Simulation summary

[r2SCAN meta-GGA] Pt3Sc2Si2 in Pbam: density of states at the Fermi level = 0.17 per eV per atom
[r²SCAN+rVV10] Tl3KRb4Cl8 in R-3m: slope of Eg versus pressure = -41.6 meV/GPa, calculated volume deformation potential of the band gap aV = 0.88 eV, B = 21.1 GPa
[r2SCAN meta-GGA] Ba4MgC4N8F2 in P2_1/c: electron DOS mass mde = 2.8 m0, 300 K effective density of conduction-band states NC = 1.2e+20 per cm³, E_CB2 − E_CB1 = 0.01 eV, mh = 2.3 m0, DOS effective mass m*_DOS (holes) = 2.3 m0, valence-band effective DOS at 300 K = 8.6e+19 per cm³
[r²SCAN+rVV10] BaGa2Te4 in I422: E(VB) − E(VB−1) = 0.00 eV
[r²SCAN+rVV10] PuCuNaTeSe2 in P2_1/m: spontaneous magnetization = 0.32 T, spin polarization at the Fermi level = 85 %
[r2SCAN meta-GGA] magnesium hydride in Pnma: electron DOS mass mde = 1.4 m0, 300 K effective density of conduction-band states NC = 3.9e+19 per cm³, E_CB2 − E_CB1 = 0.00 eV, mh = 0.59 m0, DOS effective mass m*_DOS (holes) = 1.1 m0, valence-band effective DOS at 300 K = 3e+19 per cm³
[r2SCAN meta-GGA] La4PNS2 in P2/m: ρλ figure of merit along the worst transport axis = 27.6 ×10⁻¹⁶ Ω m²
[r2SCAN meta-GGA] PdY2Si2 in C2/m: Bader partial charge averaged over Y sites = 1.61 e, Bader partial charge averaged over Pd sites = -1.11 e, Bader partial charge averaged over Si sites = -1.05 e